Ta4IrCu3 (No. 47), +0.75% axial strain in the [010] direction; r²SCAN; largest Ir–ligand distance in the first coordination shell 2.799 Å; mean lateral strain ε_lat -0.318 %
IrCuAl2 (No. 67), at 3 GPa; r²SCAN; largest Ir–ligand distance in the first coordination shell 3.141 Å; volume strain ε_V -1.504 %
IrRhSi2 (P21/m), -0.5% biaxial strain in the (010) plane; r²SCAN; largest Ir–ligand distance in the first coordination shell 3.182 Å; lattice strain perpendicular to the (010) planes 0.771 %
BaIrIn2 (No. 63), at 1 GPa; r²SCAN; largest Ir–ligand distance in the first coordination shell 3.457 Å; volume strain ε_V -2.113 %
TiTaIrNi5 (No. 25), biaxially strained by -1% in the (010) plane; r²SCAN; largest Ir–ligand distance in the first coordination shell 2.645 Å; lattice strain perpendicular to the (010) planes 0.954 %
Fe3Ir3Co8 (No. 65), -3% axial strain in the [010] direction; PBEsol; largest Ir–ligand distance in the first coordination shell 2.602 Å; mean lateral strain ε_lat 1.004 %
Sc6CrIr5 (Immm), at 6 GPa; r²SCAN; largest Ir–ligand distance in the first coordination shell 2.785 Å; volume strain ε_V -3.434 %
PtSn4-type IrSn4, +2% axial strain in the [001] direction; r²SCAN; largest Ir–ligand distance in the first coordination shell 2.784 Å; mean lateral strain ε_lat -0.508 %